crystal; symmetry; system; measured; method; remark; result
(0001)-oriented corundum-type Ga2O3 surface; -; 4.5 Å slab; -; PBEsol; -; VBM depth below vacuum 6.21 eV
HfCoNiSi2; I-4m2; -; -; vdW-DF-cx; doubtful; cell volume per atom 13.3 Å^3/atom
NiAsP; Pca21; neutral vacancy on the nickel sublattice, 24-atom supercell, elemental reference states; -; PBE+rVV10L; doubtful: it includes the strain energy of another functional's geometry; defect formation energy 3.36 eV
PbSi5C6; Cm; gallium atom occupying a silicon lattice site (site 3 of 5), substituted fraction x = 1/10; -; PBEsol; -; "a 16.76 Å; cell length b 3.171 Å; lattice parameter c 5.561 Å; average distance from the dopant site to its 4 nearest neighbors 2.032 Å; ΔV_atom/V_atom 1.252 %"
(1 1 1)-oriented L12-ordered Au3Cu surface; -; 9.2 Å slab; -; PBEsol; -; surface formation energy 1.06 J/m2
Mg2LaTaO6; R-3; -; -; MACE-MPA-0+D3(BJ) (machine-learned potential); -; enthalpy of formation -3.12 eV/atom
CdZnAsI; R3m; copper atom occupying a zinc lattice site, substituted fraction x = 1/7; -; PBEsol; -; "a 4.385 Å; lattice parameter c 21.48 Å; avg. dopant–NN distance 2.306 Å; ΔV_atom/V_atom -1.372 %"
ordered Mo0.5W0.5Se2; P-6m2; sulfur atom occupying a selenium lattice site (next to 3 Mo), substituted fraction x = 1/16; -; PBE+D3(BJ); -; "a 3.268 Å; lattice parameter c 12.71 Å; average distance from the dopant site to its 3 nearest neighbors 2.405 Å; ΔV_atom/V_atom -0.719 %"
L12 VPt3; -; -; VPt3 (phase not stated): ordered moment 1 μB (for V, 1.7 K, atomically ordered); PBE; -; "electronic density of states near the Fermi level (within about 0.2 eV) 1.064 states/eV per atom; electron spin polarization in an energy window around E_F 72.27 %; maximum atom-resolved spin moment 1.366 μB"
(1 1 0)-oriented TiGeSi surface; F222; 6.4 Å slab; -; PBE; -; workfunction 4.58 eV
Na6Cl5I; Cmmm; neutral interstitial lithium atom, 24-atom supercell, elemental reference states; -; SCAN; doubtful: it includes the strain energy of another functional's geometry; defect formation energy 2.17 eV
(1 1 1)-oriented antifluorite K2PtCl6 surface; -; 17.3 Å slab; -; PBE; -; surface formation energy 0.06 J/m2
MgCdS2; R3m; -; -; HSE06@PBE; -; "theoretical largest spacing between adjacent energy levels near the Fermi level 2.895 eV; theoretical E_gap (HOMO-LUMO) 2.895 eV"
V2RuIrO8; P2/m; -; -; LDA; doubtful; maximum atom-resolved spin moment 0.143 μB
(0 1 0)-oriented HfMo surface; Cmmm; 12.3 Å slab; -; optB86b-vdW; -; workfunction 4.18 eV
(0 1 0)-oriented ordered Ta0.5Nb0.5P surface; Imm2; 8.3 Å slab; -; PBE; -; workfunction 4.86 eV